amorphous Ga2O3, Ga atom (bonded to 4 O at 1.81 to 1.89 Å), defect-free, quenched sample 1 | r²SCAN with semicore states (remark: such values missed their lab check; a learned potential made the glass) | NQCC C_Q for Ga-71: 20.8 MHz
a-InGaZnO4 cooled at a rate of 270 × 10¹² K/s, Ga atom (with a share of the trapped electrons; neighbours O at 1.86, 1.93 and 1.97 Å; nearest metal In at 2.60 Å; 2.41 Å from the defect) at an O vacancy holding one H (charge -1; as H on metal; the missing O was bonded to 1 In, 1 Ga and 2 Zn; nearest metals Ga at 1.9 Å, Zn at 2.1 Å, In at 2.3 Å, Ga at 2.4 Å and Zn at 2.5 Å) | HSE06 on r²SCAN geometries (remark: such values missed their lab check; a learned potential made the glass; metals trap two of the electrons, and in HSE06 such forms are almost never as stable as charge +1) | NQCC C_Q for Ga-71: -19.8 MHz | quadrupolar asymmetry: 0.63